First-principles data

PBEsol gives a neutral native K interstitial (K<sub>i</sub>) in KAgSiF<sub>6</sub> (P312, no. 149) (supercell size: 27 atoms, reference: pure elements) a formation energy of -0.90 eV. r2SCAN-L predicts that a neutral native Sr interstitial (Sr<sub>i</sub>) in SrInBi<sub>2</sub> (P4/mmm, no. 123) (supercell size: 32 atoms, reference: pure elements) (remark: doubtful: it includes the strain energy of another functional's geometry) has a formation energy of -0.50 eV. LDA predicts that a neutral Se vacancy (site 4 of 7) in Sn2Ge6Se7Te (Pm) (32-atom cell, from the pure elements) (remark: doubtful: it includes the strain energy of another functional's geometry) has a formation energy of 2.58 eV. r2SCAN gives a neutral vacant Cs site (Vac<sub>Cs</sub>) in CsTe<sub>2</sub>O<sub>6</sub> (Fd-3m, no. 227) (supercell size: 36 atoms, reference: pure elements) a formation energy of 3.92 eV. MACE-MPA-0 (machine-learned potential) gives the neutral C interstitial (C<sub>i</sub>) in MoCr<sub>2</sub> (P6<sub>3</sub>/mmc, no. 194) (36-atom cell, Cr-rich growth conditions) a formation energy of 0.36 eV. PBEsol gives a neutral Sb-on-Cu antisite in CuSbF6 (R-3) (32-atom cell, from the pure elements) (remark: doubtful: it relaxed to a cell whose proportions differ from the given one's by over 8%) a formation energy of -0.82 eV. MACE-MPA-0 (machine-learned potential) predicts that the neutral H interstitial (H<sub>i</sub>) in Ba<sub>3</sub>RuCu<sub>2</sub>O<sub>9</sub> (P-3m1, no. 164) (supercell size: 30 atoms, reference: pure elements) has a formation energy of -1.37 eV. HSE06 predicts that a neutral vacant S site (Vac<sub>S</sub>) in ordered Mg<sub>0.5</sub>Zn<sub>0.5</sub>S (I-42d, no. 122) (supercell size: 32 atoms, reference: pure elements) (remark: doubtful: it includes the strain energy of another functional's geometry) has a formation energy of 4.13 eV. PET-OMat-S (machine-learned potential) predicts that a neutral Mg antisite on the Ga site (Mg<sub>Ga</sub>) (6-fold site) in MgNi<sub>6</sub>Ga<sub>8</sub> (R-3, no. 148) (supercell size: 30 atoms, reference: pure elements) has a formation energy of 0.38 eV. r2SCAN gives a neutral vacant Y site (Vac<sub>Y</sub>) in Ba<sub>2</sub>YAuO<sub>6</sub> (Fm-3m, no. 225) (supercell size: 40 atoms, reference: pure elements) a formation energy of 13.25 eV. optB88-vdW gives a neutral native Bi interstitial (Bi<sub>i</sub>) in demicheleite-(Cl) (bismuth sulfide chloride) (supercell size: 24 atoms, reference: pure elements) a formation energy of 2.01 eV. SevenNet-0 (machine-learned potential) gives a neutral vacant Au site (Vac<sub>Au</sub>) (10-fold site) in CaPd<sub>2</sub>Au<sub>10</sub> (P-1, no. 2) (supercell size: 26 atoms, reference: pure elements) a formation energy of 0.46 eV. PBEsol gives a neutral vacant Te site (Vac<sub>Te</sub>) (site 2 of 2) in MgGa<sub>2</sub>Se<sub>2</sub>Te<sub>2</sub> (P1, no. 1) (supercell size: 35 atoms, reference: pure elements) a formation energy of 2.01 eV. SCAN gives a neutral vacant Au site (Vac<sub>Au</sub>) (10-fold site) in Au<sub>7</sub>AgGa<sub>2</sub>Sb<sub>2</sub> (I4/mmm, no. 139) (supercell size: 24 atoms, reference: pure elements) (remark: doubtful: it includes the strain energy of another functional's geometry) a formation energy of 0.71 eV. HSE06 gives a neutral Al vacancy in Sc4AgCu2Al (R-3m) (32-atom cell, from the pure elements) (remark: doubtful: it includes the strain energy of another functional's geometry) a formation energy of 1.88 eV. r2SCAN+rVV10 predicts that a neutral native Mo interstitial (Mo<sub>i</sub>) in TaMo<sub>3</sub>Se<sub>6</sub>Te<sub>2</sub> (P1, no. 1) (supercell size: 24 atoms, reference: pure elements) (remark: doubtful: the cells may differ in a second way, such as a distortion that only some of them made, so their differences needn't come from the stated change) has a formation energy of 1.50 eV. r2SCAN+D3(BJ) gives a neutral Ga antisite on the In site (Ga<sub>In</sub>) (site 1 of 2) in Sc<sub>2</sub>In<sub>3</sub>GaN<sub>6</sub> (C2/m, no. 12) (supercell size: 36 atoms, reference: pure elements) a formation energy of -0.34 eV. MS1 predicts that a neutral In vacancy (site 2 of 8) in In8P5Sb3 (Cm) (32-atom cell, from the pure elements) (remark: doubtful: it includes the strain energy of another functional's geometry) has a formation energy of 1.81 eV. PBEsol predicts that a neutral As vacancy (next to 4 Al) in Ga3Al5P4As4 (R3m) (48-atom cell, from the pure elements) has a formation energy of 3.67 eV. r2SCAN+SOC gives a neutral vacant Sr site (Vac<sub>Sr</sub>) (12-fold site) in BaSr<sub>2</sub>Zn (P4mm, no. 99) (supercell size: 32 atoms, reference: pure elements) (remark: doubtful: it includes the strain energy of another functional's geometry) a formation energy of 0.94 eV. HSE06 gives a neutral S antisite on the Se site (S<sub>Se</sub>) in LiTlSSe (I2<sub>1</sub>2<sub>1</sub>2<sub>1</sub>, no. 24) (supercell size: 32 atoms, reference: pure elements) a formation energy of 0.00 eV. r2SCAN gives a neutral vacant Fe site (Vac<sub>Fe</sub>) (site 3 of 4) in Hf<sub>3</sub>Fe<sub>8</sub>Ga (Cm, no. 8) (supercell size: 36 atoms, reference: pure elements) a formation energy of 2.76 eV. r2SCAN+D3(BJ) gives the neutral H interstitial (H<sub>i</sub>) in Ta<sub>13</sub>W<sub>3</sub> (Amm2, no. 38) (32-atom cell, W-rich growth conditions) a formation energy of -0.57 eV. PBEsol gives a neutral Hf-on-Nb antisite (site 2 of 3) in HfNb6AlC4 (P-6m2) (48-atom cell, from the pure elements) a formation energy of -0.39 eV.